Calculated properties

crystal  space group  functional  remark  formation energy [eV/atom]
Y3NbO7  Pnma  mBEEF  doubtful: it includes the strain energy of another functional's geometry  -3.68